r2SCAN run on Mn-Pt compound MnPt2 in #63 finished: elastic constant (C11) = 260 GPa, elastic constant (C12) = 169 GPa, elastic constant (C13) = 170 GPa, elastic constant (C22) = 270 GPa, elastic constant (C23) = 159 GPa, elastic constant (C33) = 290 GPa
r2SCAN run on W2Mn2Fe2GaAl in P-4m2 finished: elastic constant (C11) = 328 GPa, elastic constant (C12) = 53.9 GPa, elastic constant (C13) = 120 GPa, elastic constant (C33) = 234 GPa, elastic constant (C44) = 139 GPa, elastic constant (C66) = 64.5 GPa
r2SCAN+U run on indium molybdenum fluoride InMoF6 in #225 finished: elastic constant (C11) = 257 GPa, elastic constant (C12) = 21.4 GPa, elastic constant (C44) = 12.0 GPa
r2SCAN run on silver zinc scandium fluoride AgZnScF6 in #163 finished: elastic constant (C11) = 106 GPa, elastic constant (C12) = 68.7 GPa, elastic constant (C13) = 38.3 GPa, elastic constant (C33) = 42.5 GPa, elastic constant (C44) = 13.1 GPa, elastic constant (C15) = 5.2 GPa
r2SCAN run on niobium chromium silicide Nb2Cr4Si5 in #72 finished: elastic constant (C44) = 118 GPa, elastic constant (C55) = 114 GPa, elastic constant (C66) = 139 GPa
r2SCAN run on titanium manganese silicide TiMnSi2 in #55 finished: elastic constant (C11) = 292 GPa, elastic constant (C12) = 52.7 GPa, elastic constant (C13) = 79.1 GPa, elastic constant (C22) = 324 GPa, elastic constant (C23) = 93.5 GPa, elastic constant (C33) = 353 GPa
r2SCAN+rVV10 run on neptunium trisulfide in #11 finished: elastic constant (C46) = 1.3 GPa
r2SCAN run on Ti-Co-Al compound Ti3Co2Al3 in #189 finished: elastic constant (C11) = 257 GPa, elastic constant (C12) = 91.5 GPa, elastic constant (C13) = 80.7 GPa, elastic constant (C33) = 224 GPa, elastic constant (C44) = 89.7 GPa